Computed values

Task: estimate the HSE06 on r2SCAN geometries result for an O atom (bonded to 2 In and 2 Zn at 2.01 to 2.19 Å) in a-InGaZnO4 at a low density of 5.24 g/cm³ (non-defective cell, melt-quench realization 6) (remark: such values missed their lab check; a learned potential made the glass; the sign means little, as η is near 1).
Answer: quadrupole coupling C_Q of ¹⁷O -1.91 MHz